First-principles data

rock-salt PbTe (space group Fm-3m), (001) surface, 19.7 Å film by LDA → electron affinity (EA) 4.01 eV; vs expt.: PbTe (Fm-3m): electron affinity 4.6 eV
BiSbSeTe₂, two-dimensional crystal by LDA → ionisation energy 5.43 eV
hexagonal Pt₂Si(101̄0) slab (space group #189), 5.6 Å film by GGA-PBEsol → specific surface energy 1.86 J/m^2
IrCoSi2 (space group P21), (100) surface, 4.6 Å film by PET-OMat-S (machine-learned potential) → specific surface energy 1.58 J/m^2